Simulation summary

Q: What does PET-MAD-S 1.6 (machine-learned potential) give for defect chalcopyrite mercury gallium selenide (-1% biaxial strain in the (001) plane)?
A: The E_strain is 0.748 meV atom⁻¹ and the mean biaxial stress (tension positive) is -0.460 GPa.

Q: What does LDA give for orthorhombic germanium selenide (-4.5% uniaxial strain along [001], other dimensions held)?
A: The E_strain is 8.579 meV atom⁻¹ and the uniaxial stress σ (positive in tension) is -2.850 GPa.

Task: estimate the rigid-ion Morse (force field) result for cubic BTO (No. 221) (-2.4% uniaxial strain along [110], other dimensions held).
Answer: E_strain 7.559 meV atom⁻¹ and uniaxial stress σ (positive in tension) -8.097 GPa

Task: estimate the LDA result for a 2D sheet of molybdenum disulphide (MoS2) (+1.6% uniaxial strain in its plane, at right angles to a shortest lattice vector, other dimensions held).
Answer: E_strain 3.243 meV atom⁻¹ and uniaxial stress (tension positive) 2.237 N/m

Q: What does MACE-MPA-0+D3(BJ) (machine-learned potential) give for SnSi2O6 (No. 5) (+1% uniaxial strain along [100])?
A: The E_strain is 0.207 meV atom⁻¹ and the uniaxial stress σ (positive in tension) is 0.480 GPa.

Task: estimate the PET-OMat-S (machine-learned potential) result for FeCo2Pd intermetallic (No. 99) (+3.6% biaxial strain in the (110) plane).
Answer: E_strain 17.06 meV atom⁻¹ and mean biaxial stress (tension positive) 5.572 GPa

Q: What does PBEsol give for aluminum arsenate (AlAsO4) (No. 82) (-0.8% biaxial strain in the (001) plane)?
A: The E_strain is 0.388 meV atom⁻¹ and the mean biaxial stress (tension positive) is -0.247 GPa.

Task: estimate the PBEsol result for BaSrZrSnO6 (F-43m) (-0.8% biaxial strain in the (001) plane).
Answer: E_strain 2.091 meV atom⁻¹ and mean biaxial stress (tension positive) -2.902 GPa